DFT results

* the asymmetric 38.8° grain boundary (-8 -11 10)/(16 -5 -2) (Σ95) in bcc Mo: r2SCAN + Landauer transport (remark: this method missed its lab check) AR 0.914 fΩ m², average electron reflection coefficient, incident from the (-8 -11 10) grain 52.2 %, average electron reflection coefficient, incident from the (16 -5 -2) grain 53.1 %, area-normalized Landauer conductance 0.5762 ×10¹⁵ S/m²
* free pair of neutral vanadium and osmium atoms, lowest electronic state found, relative to the separate atoms: scalar-relativistic r2SCAN (remark: not checked against measurements) interaction energy at a separation of 0.3 Å 9726.2 eV, interaction energy at a separation of 0.35 Å 6488.6 eV, interaction energy at a separation of 0.4 Å 4422.4 eV, interaction energy at a separation of 0.45 Å 3089.3 eV, interaction energy at a separation of 0.5 Å 2217.5 eV, interaction energy at a separation of 0.6 Å 1210.5 eV